When a substitutional fluorine impurity (F_O) in low-density (5.53 g cm⁻³) amorphous InGaZnO4 (at an O site originally bonded to Ga at 1.91 Å, Zn at 2.01 Å, Zn at 2.03 Å, Zn at 2.19 Å) is calculated with DFT-HSE06 (remark: a learned potential made the glass; not checked against measurements; one site in one model), the transition level below conduction band (+1/-1) is -0.47 eV.